Computed values

gas-phase reaction MoOCl4 → MoOCl3 + Cl; CCSD(T)//PBE0-D3(BJ); reaction enthalpy at 298 K 191.8 kJ/mol
Ga(CH3)3 + Al(CH3)2Cl → Ga(CH3)2Cl + Al(CH3)3 (gas-phase ligand exchange); CCSD(T)//ωB97X-D3(BJ) (remark: not checked against measurements); reaction enthalpy at 298 K 26.5 kJ/mol
gas-phase reaction Ti(CH3)2Cp2 → Ti(CH2)Cp2 + CH4; rev-vdW-DF2//PBE0-D3(BJ) (remark: not checked against measurements); reaction enthalpy at 298 K 81.0 kJ/mol
homogeneous gas reaction in which RhCl3 oxidatively adds NH3 to afford RhH(NH2)Cl3; ωB97M-V//ωB97X-D3(BJ) (remark: this method missed its lab check on transition metals' reaction enthalpies; a ground state's spin is unsure; a species has a lower, rearranged form); reaction enthalpy at 298 K 56.8 kJ/mol; Gibbs energy of reaction at 100 °C and 1 bar 108.6 kJ/mol; Gibbs energy of reaction at 200 °C and 1 bar 122.0 kJ/mol; Gibbs energy of reaction at 300 °C and 1 bar 134.9 kJ/mol; Gibbs energy of reaction at 400 °C and 1 bar 147.5 kJ/mol